First-principles data

We ran r2SCAN on orthorhombic WNbSi (space group Pnma) and found that its C_abs/V of a small sphere in water (400–700 nm) is 12 μm²/μm³ and its C_abs/V of a small sphere in water (700–1350 nm) is 5.0 μm²/μm³. When CaMgAu6 (space group Pmm2) is calculated with r2SCAN, the C_abs/V of a small sphere in water (400–700 nm) is 31 μm²/μm³ and the C_abs/V of a small sphere in water (700–1350 nm) is 2.6 μm²/μm³. When AgAu6Bi (space group P4/mmm) is calculated with r2SCAN, the C_abs/V of a small sphere in water (400–700 nm) is 19 μm²/μm³ and the C_abs/V of a small sphere in water (700–1350 nm) is 3.1 μm²/μm³. When orthorhombic SnRhAuSe3 (space group Cmcm) is calculated with r2SCAN, the C_abs/V of a small sphere in water (400–700 nm) is 13 μm²/μm³ and the C_abs/V of a small sphere in water (700–1350 nm) is 4.6 μm²/μm³. We ran r2SCAN on Rh2HfAl (space group I4/mmm) and found that its C_abs/V of a small sphere in water (400–700 nm) is 16 μm²/μm³ and its C_abs/V of a small sphere in water (700–1350 nm) is 3.5 μm²/μm³. We ran r2SCAN on hexagonal In3PdMg3Ge2 (space group P-62m) and found that its C_abs/V of a small sphere in water (400–700 nm) is 10 μm²/μm³ and its C_abs/V of a small sphere in water (700–1350 nm) is 2.7 μm²/μm³. When tetragonal Au2Cu9Ge (space group P4/mmm) is calculated with r2SCAN, the C_abs/V of a small sphere in water (400–700 nm) is 23 μm²/μm³ and the C_abs/V of a small sphere in water (700–1350 nm) is 2.4 μm²/μm³. When cubic Rh7Y4Ge6 (space group Im-3m) is calculated with r2SCAN, the C_abs/V of a small sphere in water (400–700 nm) is 13 μm²/μm³ and the C_abs/V of a small sphere in water (700–1350 nm) is 4.2 μm²/μm³. We ran r2SCAN on Ca3Rh2Ga9 (space group Immm) and found that its C_abs/V of a small sphere in water (400–700 nm) is 15 μm²/μm³ and its C_abs/V of a small sphere in water (700–1350 nm) is 5.0 μm²/μm³. We ran r2SCAN on hexagonal Sn3PtPdRhLa3 (space group P-6) and found that its C_abs/V of a small sphere in water (400–700 nm) is 13 μm²/μm³ and its C_abs/V of a small sphere in water (700–1350 nm) is 3.6 μm²/μm³. When hexagonal Ga3CuY3Ge2 (space group P-62m) is calculated with r2SCAN, the C_abs/V of a small sphere in water (400–700 nm) is 11 μm²/μm³ and the C_abs/V of a small sphere in water (700–1350 nm) is 4.0 μm²/μm³. We ran r2SCAN on tetragonal MgLaSr2 (space group P4mm) and found that its C_abs/V of a small sphere in water (400–700 nm) is 38 μm²/μm³ and its C_abs/V of a small sphere in water (700–1350 nm) is 5.9 μm²/μm³.